Simulation summary

β-BiI (space group C2/m) | LDA | hole mass (harmonic mean over directions): 0.537 m_e
ordered Ba0.5Sr0.5Ti0.5Zr0.5O3 (space group Pmmm) | LDA | hole mass (harmonic mean over directions): 1.234 m_e
β-NbNO, -1.5% biaxial strain parallel to (001) | GGA-PBE (remark: doubtful) | hole mass (harmonic mean over directions): 1.382 m_e
CuLi2F3 (space group Immm), pressure: 4.5 GPa | PBE+D3(BJ) | hole mass (harmonic mean over directions): 2.518 m_e
Cd2SSe (space group P3m1), +1% biaxial strain in the (0001) plane | PBE+D4 | hole mass (harmonic mean over directions): 0.251 m_e | energy relative to the unstrained cell: 1.461 meV/atom | mean in-plane stress, positive in tension: 0.837 GPa
Janus SnSSe, uniaxially strained by +3.6% along [11-20], zero transverse strain | PBEsol+D3 | hole mass (harmonic mean over directions): 0.542 m_e | energy relative to the unstrained cell: 10.60 meV/atom | uniaxial stress, positive in tension: 3.822 GPa
Sr3HfSnO7 (space group I4mm) | r²SCAN | hole mass (harmonic mean over directions): 1.374 m_e
Sn2AsF (space group Pmn21) | LDA (remark: doubtful: the gap is so narrow that the bands may be inverted) | hole mass (harmonic mean over directions): 0.503 m_e
KY2CuS4 (space group Cmcm), +1% biaxial strain parallel to (001) | GGA-PBE (remark: doubtful: the differences between the cells may be largely numerical noise or rounding) | hole mass (harmonic mean over directions): 0.657 m_e
Cs2S3 (space group Cmc21), +5.4% [010]/[001] shear strain | GGA-PBE | hole mass (harmonic mean over directions): 3.935 m_e | energy relative to the unstrained cell: 1.996 meV/atom | shear stress: 0.321 GPa
KNaH2Te2 (space group Pm) | PBE+D3 | hole mass (harmonic mean over directions): 0.647 m_e
Mg3P2 (space group P-3m1) | PBE+D3 | hole mass (harmonic mean over directions): 0.312 m_e | shear modulus (Hill average): 31.39 GPa | Young's modulus (Hill average): 81.26 GPa | elastic constant C11: 122.7 GPa | elastic constant C12: 58.16 GPa
GeSe, two-dimensional crystal, under an in-plane biaxial strain of +3% | GGA-PBE | hole mass (harmonic mean over directions): 0.403 m_e | energy relative to the unstrained cell: 10.19 meV/atom | mean in-plane stress, positive in tension: 1.217 N/m
ordered Hf0.4Zr0.6S1.4Se0.6 (space group P3m1), +1.5% biaxial strain parallel to (0001) | rev-vdW-DF2 | hole mass (harmonic mean over directions): 0.334 m_e | energy relative to the unstrained cell: 4.625 meV/atom | mean in-plane stress, positive in tension: 2.182 GPa
In3Al3P4As2 (space group Cm), +0.8% biaxial strain parallel to (010) | GGA-PBEsol | hole mass (harmonic mean over directions): 0.238 m_e | energy relative to the unstrained cell: 1.278 meV/atom | mean in-plane stress, positive in tension: 1.100 GPa
InPS2Te2 (space group C2), -3% biaxial strain in the (001) plane | LDA (remark: doubtful: the gap is so narrow that the bands may be inverted) | hole mass (harmonic mean over directions): 0.651 m_e